Simulation summary

CrMnO4 (Cmcm), In substituting for Cr, 1 in 6 | TM (remark: not the ground state) | net spin moment of the cell: 27 μB | largest spin moment on one atom: 3.851 μB